{"compound": "the gas-phase dissociative ionization e⁻ + SiHCl2 → SiHCl + Cl⁺ + 2 e⁻", "method": "PBE0-D3(BJ)//ωB97X-D3(BJ)", "remark": "not checked against measurements", "thermochemical threshold at 0 K [eV]": 16.50}
{"compound": "the gas-phase dissociative ionization e⁻ + MoH(CO)4 → MoH(CO)3 + CO⁺ + 2 e⁻", "method": "CCSD(T)//ωB97X-D3(BJ)", "remark": "not checked against measurements", "thermochemical threshold at 0 K [eV]": 15.51}
{"compound": "EI fragmentation HSCH2CH2SH + e⁻ → [SH]⁺ + CH2CH2SH + 2e⁻ (gas phase)", "system": "parent molecule: 1,2-ethanedithiol", "method": "B2GP-PLYP-D3(BJ)//ωB97X-D3(BJ)", "remark": "not checked against measurements", "thermochemical threshold at 0 K [eV]": 13.32}
{"compound": "gas-phase ion-pair formation e⁻ + SnCl2(OMe) → SnCl(OMe)⁺ + Cl⁻ + e⁻", "method": "B2GP-PLYP-D3(BJ)//ωB97X-D3(BJ)", "remark": "not checked against measurements", "thermochemical threshold at 0 K [eV]": 7.58}
{"compound": "reaction CrCl2(g) + e⁻ → CrCl⁺(g) + Cl⁻(g) + e⁻", "method": "r2SCAN-D4//ωB97X-D3(BJ)", "remark": "not checked against measurements", "thermochemical threshold at 0 K [eV]": 8.72}
{"compound": "gas-phase electron-impact dissociative ionization Si(O)H2 + e⁻ → Si(O)H⁺ (rearranged) + H + 2e⁻", "method": "CCSD(T)//ωB97X-D3(BJ)", "remark": "not checked against measurements", "thermochemical threshold at 0 K [eV]": 9.80}
{"compound": "reaction IrOI2(g) + e⁻ → IrOI⁺(g) + I⁻(g) + e⁻", "method": "ωB97M-V//ωB97X-D3(BJ)", "remark": "not checked against measurements; a ground state's spin is unsure; spin-contaminated", "thermochemical threshold at 0 K [eV]": 8.56}
{"compound": "electron-impact cracking of BCl2I gas to BCl2⁺ + I + 2e⁻", "method": "r2SCAN-D4//ωB97X-D3(BJ)", "remark": "not checked against measurements", "thermochemical threshold at 0 K [eV]": 10.77}
{"compound": "gas-phase ion-pair formation e⁻ + RuCpMe(CO) → RuCpMe⁻ + CO⁺ + e⁻", "method": "B2GP-PLYP-D3(BJ)//ωB97X-D3(BJ)", "remark": "not checked against measurements; a ground state's spin is unsure; spin-contaminated", "thermochemical threshold at 0 K [eV]": 15.84}
{"compound": "gas-phase dissociative electron attachment e⁻ + MoCl3(PMe3)2 → MoCl3(PMe3)⁻ + PMe3", "method": "r2SCAN-D4//ωB97X-D3(BJ)", "remark": "not checked against measurements", "thermochemical threshold at 0 K [eV]": -0.55}
{"compound": "SeOCl⁻ + O dissociation channel of electron attachment to an isolated SeO2Cl molecule", "method": "CCSD(T)//ωB97X-D3(BJ)", "remark": "not checked against measurements; a ground state's spin is unsure", "thermochemical threshold at 0 K [eV]": 0.34}
{"compound": "gas-phase dissociative ionization e⁻ + GeMe3(StBu) → GeMe2(StBu) + CH3⁺ + 2 e⁻", "method": "r2SCAN-D4//ωB97X-D3(BJ)", "remark": "not checked against measurements", "thermochemical threshold at 0 K [eV]": 13.15}